Calculated properties

| Formula | Space group | System | Functional | Remark | Result |
|---|---|---|---|---|---|
| SnVO4 | I4_1md | double counting: following, bands: pbesol, kelvin: 600 | PBEsol+DMFT at 600 K, paramagnetic | - | PM-phase electronic gap within DMFT 0.59 eV; largest long-lived local moment of the paramagnet along a single axis from dynamical mean-field theory 1.00 μB; largest equal-time local moment along one axis in DMFT 1.53 μB |
| CoSn3 | I41/acd | - | r²SCAN | - | volumetric mass density 8.19 g/cm³; formation energy ΔEcp relative to the most competing phases 91 meV per atom; cohesive energy per atom 3.54 eV per atom; DOS at the Fermi level 0.31 per eV per atom |
| ScPd2Ga | Fm-3m | - | r2SCAN+rVV10 | - | volumetric mass density 8.66 g/cm³; formation energy ΔEcp relative to the most competing phases -14 meV per atom; cohesive energy per atom 4.92 eV per atom; DOS at the Fermi level 0.46 per eV per atom |
| CaLaGe2 | Amm2 | - | the RPA on formation and cohesion (on r2SCAN's orbitals) | - | RPA-calculated E_form -0.74 eV per atom |
| Rb2Cu2Cl5 | Ima2 | - | HSE06 | the magnetic order is undecided | largest atomic magnetic moment 0.49 μB; magnetisation μ0M 0.02 T; energy by which FM order is favored over the best competing order 17 meV per magnetic atom |
| MgCrF6 | R-3 | start: r²SCAN | spin-polarised G₀W₀@r2SCAN | - | r²SCAN-based G₀W₀ offset of the lowest unoccupied d level above the conduction band edge 0.00 eV |
| Sr2CrSbO6 | Fm-3m | - | the RPA on the spins' coupling (on r2SCAN+U's orbitals) | - | RPA ferromagnetic stabilization energy -6 meV per magnetic atom |
| Ca2(O2)Cl2 | C2/m | - | diffusion Monte Carlo on cohesion (with LDA's fixed nodes) | - | DMC atomization energy per atom 4.43 eV per atom |
| NaInS2 | R-3m | - | r²SCAN | - | volumetric mass density 3.99 g/cm³; formation energy ΔEcp relative to the most competing phases -72 meV per atom; cohesive energy per atom 3.45 eV per atom |
| Ti3ON | C2/m | (131) surface | r²SCAN | - | electron work function 2.93 eV |
| GaTeCl | Pnnm | (010) surface | r2SCAN+rVV10 | - | γ_surf 0.13 J/m^2 |
| delafossite AgScO2 | - | - | AFQMC on cohesion (with the RPA's size correction) | - | auxiliary-field QMC cohesive energy E_coh 5.58 eV per atom; proportion of the cohesion energy arising from correlation effects 37 % |